Ba2Sn (Pnma) by HSE03 => calculated band gap 0.2 eV
diamond-cubic Ge (Fd-3m) by DFT-LDA => longitudinal speed of sound in a polycrystal 5.153 km/s, transverse speed of sound in a polycrystal 3.163 km/s, elastic Debye temperature 371.8 K [experiment: longitudinal speed of sound = 5.41 km/s, transverse speed of sound = 3.1 km/s (293 K), Debye temperature = 360 K (diamond, mean value)]
Sc4O3Se2S(100) surface (C2), 8.8 Å film by r²SCAN+D3(BJ) (remark: doubtful: the cells may differ in a second way, such as a distortion that only some of them made, so their differences needn't come from the stated change) => electron affinity 4.4 eV
BiSb (R3m), (11-20) surface, 11.0 Å film by PBE+D3(BJ) (remark: doubtful: the gap is so narrow that the bands may be crossed or inverted) => calculated band gap 0.1 eV
ordered Ga0.5Al0.5Sb0.25As0.75(11-20) surface (R3m), 8.3 Å film by DFT (PBE) => surface energy 0.5 J/m2
1T-SnSe2, 2D form, 3 layers by HSEsol => ionization potential 6.5 eV
Zr3CN2 (P-1), C-site P, 1 in 4 by r2SCAN meta-GGA => density of states within about 0.4 eV of the Fermi level 0.293 states/eV per atom
LiPtIn2 (Fm-3m), neutral Pt-on-In antisite, 32-atom cell, from the pure elements by DFT (PBE) => formation energy 0.0 eV